First-principles data

We ran DFT (r2SCAN) on a neutral La vacancy (14-fold site) in La5Zn2Sn (I4/mcm) (32-atom cell) and found that its density of electronic states g(E) within roughly 0.4 eV on either side of the Fermi level is 1.146 states/eV per atom.

We ran DFT (r2SCAN) on SnGaBaSb3 (No. 11) and found that its density of electronic states g(E) within roughly 0.4 eV on either side of the Fermi level is 0.187 states/eV per atom.

When ZnAu11Ga9Sb9 (P31m) is calculated with hybrid DFT (HSE06), the density of electronic states g(E) within roughly 0.4 eV on either side of the Fermi level is 0.308 states/eV per atom.

We ran hybrid DFT (HSE06) on a neutral Ge vacancy in CaPdRhGe2 (I-4m2) (25-atom cell) and found that its density of electronic states g(E) within roughly 0.4 eV on either side of the Fermi level is 0.408 states/eV per atom.